3C-SiC:VV⁰ (back atom: Sn) at ε = (−2, +0.2, −2)%; our DFT code (PBE, 216 sites); zero-field splitting parameter D 1023 MHz; transverse zero-field splitting E 31.3 MHz; isotropic ¹³C hyperfine coupling constant A$_{iso}$ at C1 90.6 MHz; anisotropic HFCC b of ¹³C at C1 18.4 MHz
VV⁰ in 3C-SiC with back Sn at (−2, −0.5, −1.25)% strain; PBE spin-spin tensor; zero-field splitting parameter D 1639 MHz; transverse zero-field splitting E 53.8 MHz
diamond NV⁻ (cap-site Si); VASP (PBE); zero-field splitting parameter D 2828 MHz; isotropic ¹³C hyperfine coupling constant A$_{iso}$ at C1 97.8 MHz; anisotropic HFCC b of ¹³C at C1 29.7 MHz